DFT results

Formula	Symmetry	Functional	Remark	Mixing energy relative to YScTa<sub>2</sub>O<sub>8</sub> and YScNb<sub>2</sub>O<sub>8</sub> in the P2 structure [meV atom⁻¹]
monoclinic NbTaScYO<sub>8</sub>	P2, monoclinic	HSE06	doubtful: it includes the strain energy of another functional's geometry	-3.293